PBEsol run on UCu5 (F-43m), neutral Cu vacancy (16-fold site), 24-atom cell finished: density of states within about 0.4 eV of the Fermi level = 1.500 states/eV per atom, spin polarisation near the Fermi level = 65.10 %, largest spin moment on one atom = 1.532 μB